Simulation summary

When the reaction Al(N(CH3)2)2Cl* → Al(N(CH3)2)Cl* + N(CH3)2* on Al/Cu-terminated θ-CuAl2(101) is calculated with harmonic transition-state theory on rev-vdW-DF2 (remark: this method missed its lab check on barriers), the log10(k_1/s⁻¹), forward step, T = 200 °C is 7.4, the log10(k_1/s⁻¹), forward step, T = 300 °C is 8.5, the log10(k_1/s⁻¹), forward step, T = 400 °C is 9.4, the log10 of the site-normalized backward rate constant in s⁻¹ at unit coverages, 300 °C is 8.7 and the base-10 logarithm of the reactive sticking coefficient at 300 °C is 0.0.

When the etch step (*O)3Si(OCH3) + HCl(g) → (*O)2SiCl(OCH3) + *OH (HCl breaking the Si-O back bond) on α-cristobalite SiO2(101) with 4.9 OCH3 per nm² (1.63 nm² cell) is calculated with r2SCAN+rVV10 (remark: charges from the smooth valence density), the QTAIM charge of the reacting Si atom in the transition state is 3.16 e, the QTAIM charge of the reacting O atom in the transition state is -1.52 e, the QTAIM charge of the reacting Cl atom in the transition state is -0.75 e and the QTAIM charge of the reacting H atom in the transition state is 0.69 e.

When an O atom (of a hydroxyl; neighbours Ga at 2.00 Å (which has 5 O), In at 2.30 Å (6 O), In at 2.50 Å (5 O); H at 0.970 Å; 0.97 Å from the defect) at interstitial H (charge -1; as a hydroxyl; nearest metals Ga at 2.4 Å, In at 2.7 Å, In at 2.8 Å, Ga at 2.8 Å and In at 3.0 Å) in amorphous In-Ga oxide (In:Ga = 2:1) is calculated with LAK on r2SCAN geometries (remark: such values missed their lab check; a learned potential made the glass; it may ionize in a larger cell; metals trap two of the electrons, and in HSE06 such forms are almost never as stable as charge +1), the C_Q (e²qQ/h) of ¹⁷O is -7.19 MHz and the asymmetry parameter η of the electric field gradient tensor is 0.27.

When an I atom (bonded to H, and to 2 Mo of the surface) of intact adsorbed HI on clean Mo(110) (surface coverage 0.89 nm⁻²) is calculated with r2SCAN on r2SCAN+rVV10 geometries (remark: at best metastable, as a reacted form is lower), the ground-state q_Bader(I) is -0.01 e, the Bader charge on I in the core-hole state, including the charge of the hole is 0.11 e and the Bader electron gain ΔN of the adsorbate in response to core ionization (overestimates the transferred charge) is 0.89.

When splitting of SiI2CH2CHCH2* into CH2CHCH2* + SiI2* on the mixed cobalt/silicon-terminated CoSi2(110) surface is calculated with harmonic transition-state theory on rev-vdW-DF2 (remark: this method missed its lab check on barriers; an adsorbate has partly split; no saddle, and the path may rise further), the log10 of the site-normalized backward rate constant in s⁻¹ at unit coverages, 300 °C is 7.2.

When the aqueous HF etch reaction that breaks the In-O bond of [In(OH)3-OSi(OH)3]⁻ (In-silicate model cluster) (3 additional explicit water molecules, 1 M etchant, pathway in which the metal first binds the incoming group) is calculated with ωB97M-V/C-PCM//B3LYP-D4 (remark: this method missed its lab check; includes the metal's uptake of water; the metal may hold too few waters; forms with a further bridge, which can be much lower, were left out), the product-complex free energy at 25 °C, referenced to the free reactants is -39.4 kJ/mol.

When diffusion of the Si self-interstitial along the coincidence interface of Si-terminated NiSi2(111) with N-terminated TiN(111) (matched at 7:12 surface cells, rotated by 10.9°, TiN strained by -2.8% and -2.8%) is calculated with DFT (PBEsol) (remark: the same calculation in r2SCAN missed its lab check; an idealized interface; the defect's lowest form includes an antisite, and might come apart), the lowest activation energy for migration along the boundary minus that in the bulk is 0.37 eV and the migration barrier in the easiest direction minus the bulk's, plus the segregation energy is -3.68 eV.

When a defect pair of a W-for-Hf substitution and a H interstitial defect in ordered Hf0.5Zr0.5O2 (space group #7) (spin state with total moment 1 μB for defect charge +2 and 2 μB for defect charge +1, metastable form of the defect at charge +1) is calculated with HISS (remark: the pair isn't bound at some charges; the host also self-traps holes; such values missed their lab check), the vertical photoluminescence energy for hole capture at charge +1 is 2.71 eV and the vertical valence-band-to-defect transition energy, initial charge +2 is 4.76 eV.

We ran r2SCAN meta-GGA on Cu_Ga at the Ga core of the 30° Shockley partial dislocation in gallium phosphide (space group #216) (Burgers vector 1/6⟨112⟩, line along ⟨110⟩, glide plane (111), core structure: glide set, with its core atoms paired along the line, one defect per 15.4 Å of line) (remark: this method missed its lab check in Si) and found that its binding energy to the dislocation (positive = attractive) for a mid-gap Fermi level, charge state 0 at the core and -2 in the bulk is 0.63 eV, its binding energy to the dislocation in charge state 0 (positive = attractive) is 1.66 eV, its binding energy to the dislocation in charge state -1 (positive = attractive) is 0.23 eV and its binding energy to the dislocation in charge state -2 (positive = attractive) is -0.12 eV.

When Re randomly substituted for Al in ruthenium aluminide (space group #221) (2.8 defects per 100 lattice sites, i.e. 6% of the Al sublattice) is calculated with DFT (PBEsol), the density is 8.58 g/cm3 and the volume change relative to the perfect crystal with the same number of lattice sites (uncertainty at least 0.5 percentage points) is 0.5 %.

When an O vacancy near the interface of SiO2-on-Si(001) (structure model 3) (5.6 Å from interface 1 in a-SiO2, coordinated by 2 Si) is calculated with r2SCAN meta-GGA (remark: one site in one model; one charge is only metastable; includes a wider rearrangement of the stack; not converged with the cell's size; the same calculation in HSE06 missed its lab check), the thermodynamic charge-state transition energy (+2/+1) from the top of the silicon valence band is 0.90 eV and the thermodynamic charge-state transition energy (+2/0) from the top of the silicon valence band is -0.53 eV.

We ran DFT (PBEsol) on the fcc copper Σ9 (221)[1-10] symmetric tilt grain boundary (loading along the GB normal at 0 K, no Poisson relaxation, 40-site bicrystal cell, narrowest dimension 2.5 Å, GB separation 12 Å, cutoff 450 eV, strain from clean bicrystal length L_0, σ > 0 in tension) and found that its normal stress under 13.5% tensile strain is 13.1 GPa, its normal stress under 15% tensile strain is 14.0 GPa and its normal stress under 18% tensile strain is 16.0 GPa.